Computed values

Al3Cu3Ni2 in C2/m, No. 12
functional: DFT-PBEsol
DOS within ~0.2 eV of EF: 0.348 states/eV per atom

Cd2Ru2LaB in P4/mmm, No. 123
functional: DFT-r2SCAN
DOS within ~0.2 eV of EF: 0.616 states/eV per atom

Ni3Ru3MoTi in P4mm, No. 99
functional: DFT-r2SCAN
DOS within ~0.2 eV of EF: 0.719 states/eV per atom

PtZrSe4 in P2/m, No. 10, under 1 GPa pressure
functional: GFN1-xTB (tight binding)
remark: doubtful: it relaxed to a cell whose proportions differ from the given one's by over 8%
DOS within ~0.2 eV of EF: 0.166 states/eV per atom

ZrHf2CN2 in P-3m1, No. 164
functional: DFT-PBEsol
DOS within ~0.2 eV of EF: 0.272 states/eV per atom

Fe2LaGe2 in I4/mmm, No. 139
functional: DFT-PBE
DOS within ~0.2 eV of EF: 0.853 states/eV per atom
isotropically averaged Drude plasma energy: 3.134 eV
unscreened plasma energy in the basal plane: 2.405 eV
ħω_p,c: 4.230 eV
ρ0λ averaged over transport directions: 16.11 10⁻¹⁶ Ω m²
in-plane ρλ product: 25.61 10⁻¹⁶ Ω m²

CdKI3 in Pm-3m, No. 221
functional: DFT-PBEsol
DOS within ~0.2 eV of EF: 0.332 states/eV per atom

Hf4ZrC5 in I4/mmm, +1.5% biaxial strain in the (001) plane
functional: LDA (VWN)
DOS within ~0.2 eV of EF: 0.141 states/eV per atom

Cr3Si-type AlMo3
functional: DFT-r2SCAN
DOS within ~0.2 eV of EF: 0.447 states/eV per atom

TaInSe4 in Cmmm, No. 65, at the lattice parameters of BiTaSe4
functional: DFT-PBEsol
DOS within ~0.2 eV of EF: 0.253 states/eV per atom

AlAuLu2Se5 in P3m1, No. 156
functional: DFT (LDA)
DOS within ~0.2 eV of EF: 0.165 states/eV per atom

L11 CuPt, ε_biax = -1% in the (0001) plane
functional: DFT-PBE
remark: doubtful
DOS within ~0.2 eV of EF: 0.420 states/eV per atom